PBEsol gives Ba3SrCa4Sn4 (space group Pm) an energy of mixing ΔE_mix (reference states: BaCaSn and SrCaSn, both in space group Pnma) of 2.129 meV per atom.